Calculated properties

Formula & Symmetry & System & Method & Remark & Result \\
\hline
InSbS & C2/m & sheet, 2 layers & HSE06+D3 & - & computed direct gap E_g,dir 2.246 eV \\
L12 Fe₃Ni & Pm3̄m, No. 221 & (111)-oriented surface, 6.0 Å thick & DFT (PBEsol) & - & avg. NN distance r_NN 2.454 angstrom; slab thickness between the outermost nuclei 4.161 angstrom; shortest interatomic distance 2.445 angstrom \\
NiCuTe & F4̄3m, No. 216 & (110)-oriented surface, 10.2 Å thick & DFT-LDA & - & computed VBM–CBM gap 0.00 eV \\
AgAl₇ & Fm3̄m, No. 225 & - & mBEEF & - & electronic density of states near the Fermi level (within about 0.4 eV) 0.331 states/eV per atom \\
Ta₅Rh & P4/mmm, No. 123 & Nb_Ta (site 2 of 3), substituted fraction x = 1/20 & HSE06 hybrid DFT & - & energy of substitution 0.11 eV \\
Zn₂HfGeO₆ & R3, No. 146 & - & HSE06 hybrid DFT & - & electron effective mass m* 0.34 m0 \\
TiTaMnIr & - & film, in (110) orientation,, ≈9 Å thick, Ir → Pt substitution at the outermost Ir sites & HISS & - & work function φ 4.72 eV \\
KCrSeTe & R3m, No. 160 & - & HISS & - & magnetic moment 0.75 μB/atom \\
Au₅Ag & P6̄m2, No. 187 & Ga_Au (site 3 of 3), with 5% gallium & DFT (PBEsol) & doubtful: the k-mesh, or the interpolation on it, may be too coarse & electronic density of states near the Fermi level (within about 0.4 eV) 0.324 states/eV per atom \\
Sc₆Ir₅Pt & Cmmm, No. 65 & - & PET-OMAD-S (machine-learned potential) & - & Voigt–Reuss–Hill shear modulus 44.27 GPa; Young's modulus (Voigt–Reuss–Hill average) 121.6 GPa; polycrystalline Poisson's ratio ν (Hill average) 0.374; polycrystalline longitudinal elastic wave velocity v_l 4.269 km s⁻¹; polycrystalline shear wave velocity 1.917 km s⁻¹; Debye characteristic temperature from elastic data 253.5 K \\
Pd₁₂Au₃Bi & P4/mmm, No. 123 & Ag_Pd (site 3 of 5), substituted fraction x = 1/24 & DFT-LDA & - & electronic density of states near the Fermi level (within about 0.4 eV) 1.052 states/eV per atom \\
K₂AgCuF₆ & I4/mmm, No. 139 & - & r2SCAN meta-GGA & - & lattice constant a 5.882 angstrom; length of lattice vector c 8.318 angstrom \\
Hf2PdGe2 & P4/mbm & Al substituting for Ge, 1 in 12 & BEEF-vdW & - & electronic density of states near the Fermi level (within about 0.4 eV) 0.413 states/eV per atom \\
Pt₂SnBi & P6̄m2, No. 187 & - & r²SCAN+SOC & - & electronic density of states near the Fermi level (within about 0.2 eV) 0.395 states/eV per atom; average electron speed at the Fermi level 7.941 10⁵ m/s \\
PbZnTe₂ & R3m, No. 160 & - & DFT-LDA & - & m_h* (harmonic average over directions) 0.419 m0 \\
Bi₄As₃ & R3̄m, No. 166 & Cᵢ×, supercell size: 28 atoms, chemical potential limit: Bi-rich & DFT (PBEsol) & - & energy of formation 2.87 eV \\
ordered Cd₀.₈Zn₀.₂S & Imm2, No. 44 & (100)-oriented surface, 4.0 Å thick & r2SCAN meta-GGA & - & computed direct gap E_g,dir 2.608 eV \\
HfZrVTeSe₅ & P1, No. 1 & - & rVV10 & - & ΔH_f -0.96 eV per atom \\
La4Ga3Sn & Pmm2 & neutral Ga vacancy (site 1 of 3), 32-atom cell & r2SCAN meta-GGA & - & electronic density of states near the Fermi level (within about 0.4 eV) 0.926 states/eV per atom \\
Sr₂AlNbO₆ & Fm3̄m, No. 225 & Y_Nb, substituted fraction x = 1/4 & r2SCAN meta-GGA & - & lattice constant a 7.879 angstrom; mean dopant–neighbour distance over the 6 closest atoms 2.160 angstrom; volume change per atom 3.580 % \\
MgSc₃O & Pm3̄m, No. 221 & Va_O×, 40-site supercell & r2SCAN meta-GGA & - & mean outward displacement of first-shell atoms from the defect site 0.041 angstrom; maximum atomic displacement in the host lattice 0.041 angstrom \\
GdCuO₃ & R3̄c, No. 167 & Cd_Cu, substituted fraction x = 1/8 & DFT (PBEsol) & - & electronic density of states near the Fermi level (within about 0.4 eV) 0.278 states/eV per atom; spin polarization around the Fermi energy -0.52 %; total magnetic moment per cell 55.65 μB; maximum atom-resolved spin moment 6.861 μB \\
Sr₂SnO₄ & P4₂/ncm, No. 138 & Ir_Sr, substituted fraction x = 1/8 & CAM-B3LYP & - & computed energy gap between occupied and unoccupied states 4.968 eV; total magnetic moment per cell 1 μB; maximum atom-resolved spin moment 0.705 μB \\
Sc₃PTe & P1̄, No. 2 & Va_Sc× (site 1 of 3), 30-site supercell & HSE06 hybrid DFT & - & electronic density of states near the Fermi level (within about 0.4 eV) 0.534 states/eV per atom \\
MgB4 & Pnma & Pd substituting for Mg, 1 in 8 & r2SCAN meta-GGA & doubtful & energy of substitution 2.11 eV \\
Rh₂InP & Pmmn, No. 59 & (100)-oriented surface, 3.5 Å thick & r2SCAN meta-GGA & - & avg. NN distance r_NN 2.350 angstrom; slab thickness between the outermost nuclei 2.336 angstrom; shortest interatomic distance 2.265 angstrom \\
La2Fe2GeSi & P4mm & Al substituting for Si, 1 in 4 & r2SCAN meta-GGA & - & lattice constant a 4.170 angstrom; length of lattice vector c 7.101 angstrom; mean dopant–neighbour distance over the 4 closest atoms 2.429 angstrom; volume change per atom 0.965 % \\
Pt₆In₈Si & R3̄, No. 148 & - & AM05 & - & ΔH_f -0.42 eV per atom \\
Ag₄CuAl₃ & P2/m, No. 10 & - & DFT-LDA & - & electronic density of states near the Fermi level (within about 0.2 eV) 0.250 states/eV per atom \\
Co4Se4BrCl3 & P1 & - & HSE06 hybrid DFT & doubtful: it includes the strain energy of another functional's geometry & alloy formation enthalpy from the C2/m parent compounds CoSeBr and CoSeCl 0.927 meV per atom \\
ordered NbW₀.₅Mo₀.₅ & F4̄3m, No. 216 & Nb_Mo×, 32-atom supercell, referenced to the pure elements & SCAN & doubtful: it includes the strain energy of another functional's geometry & energy of formation 0.14 eV \\
tetragonal zircon BiVO₄ & I4₁/amd, No. 141 & Li_V, with 12.5% lithium & r2SCAN meta-GGA & - & total magnetic moment per cell 2 μB; maximum atom-resolved spin moment 0.352 μB \\